Calculated properties

ThHg2Cd (Fm-3m)
functional: r2SCAN
Fermi-level density of states g(EF) in the presence of SOC: 0.33 per eV per atom

intermetallic VPd5Au2 (I4/mmm, No. 139)
functional: r2SCAN
Fermi-level density of states g(EF) in the presence of SOC: 0.54 per eV per atom

ThAsTe (P4/nmm, No. 129)
functional: r²SCAN+rVV10
Fermi-level density of states g(EF) in the presence of SOC: 0.20 per eV per atom

intermetallic Sc6IrZn5 (Cmmm, No. 65)
functional: r2SCAN
Fermi-level density of states g(EF) in the presence of SOC: 0.56 per eV per atom
cohesive energy Ec including the spin-orbit interaction: 3.70 eV/atom

NbWSi4 (C2/m)
functional: r2SCAN
Fermi-level density of states g(EF) in the presence of SOC: 0.25 per eV per atom
cohesive energy Ec including the spin-orbit interaction: 5.79 eV/atom

intermetallic Hf2AuAl3 (Fmmm, No. 69)
functional: r2SCAN
Fermi-level density of states g(EF) in the presence of SOC: 0.28 per eV per atom

TiWGe (Pnma)
functional: r2SCAN
Fermi-level density of states g(EF) in the presence of SOC: 0.42 per eV per atom

Li2PuN2 (P-3m1)
functional: r2SCAN
Fermi-level density of states g(EF) in the presence of SOC: 0.15 per eV per atom

intermetallic BaAu2In2 (C2/m, No. 12)
functional: r2SCAN
Fermi-level density of states g(EF) in the presence of SOC: 0.50 per eV per atom

Y2CoIrSi4 (Amm2)
functional: r2SCAN
Fermi-level density of states g(EF) in the presence of SOC: 0.41 per eV per atom
cohesive energy Ec including the spin-orbit interaction: 5.59 eV/atom

titanium lead oxide Ti6Pb2O (P-3m1, No. 164)
functional: r2SCAN
Fermi-level density of states g(EF) in the presence of SOC: 0.75 per eV per atom

intermetallic TiIr8 (I4/mmm, No. 139)
functional: r2SCAN
Fermi-level density of states g(EF) in the presence of SOC: 0.96 per eV per atom
cohesive energy Ec including the spin-orbit interaction: 6.50 eV/atom

intermetallic FrCs8 (I4/mmm, No. 139)
functional: r2SCAN
Fermi-level density of states g(EF) in the presence of SOC: 1.28 per eV per atom

Sr3Au4Ga2 (C2/m)
functional: r2SCAN
Fermi-level density of states g(EF) in the presence of SOC: 0.53 per eV per atom

calcium cerium tantalum nitride Ca2CeTaN4 (P2/m, No. 10)
functional: r2SCAN
Fermi-level density of states g(EF) in the presence of SOC: 0.37 per eV per atom

Ni2HfGa (Fm-3m)
functional: r2SCAN
Fermi-level density of states g(EF) in the presence of SOC: 0.66 per eV per atom

Ba2Au6GeSi (C2/m)
functional: r2SCAN
Fermi-level density of states g(EF) in the presence of SOC: 0.36 per eV per atom

scandium tin telluride Sc3SnTe2 (C2/m, No. 12)
functional: r²SCAN+rVV10
Fermi-level density of states g(EF) in the presence of SOC: 0.38 per eV per atom

intermetallic LaPt3Ga6 (P2_1/m, No. 11)
functional: r2SCAN
Fermi-level density of states g(EF) in the presence of SOC: 0.33 per eV per atom

intermetallic Ba3Ag3Au2 (Cmcm, No. 63)
functional: r2SCAN
Fermi-level density of states g(EF) in the presence of SOC: 0.46 per eV per atom

Ca4Au5Ge2 (P2/m)
functional: r2SCAN
Fermi-level density of states g(EF) in the presence of SOC: 0.40 per eV per atom

intermetallic Tb2Pt7In16 (Cmmm, No. 65)
functional: r2SCAN
Fermi-level density of states g(EF) in the presence of SOC: 0.39 per eV per atom

Y2ZrIr2 (Immm)
functional: r2SCAN
Fermi-level density of states g(EF) in the presence of SOC: 0.82 per eV per atom
cohesive energy Ec including the spin-orbit interaction: 6.12 eV/atom

yttrium gold germanide Y2AuGe2 (P4/mbm, No. 127)
functional: r2SCAN
Fermi-level density of states g(EF) in the presence of SOC: 0.44 per eV per atom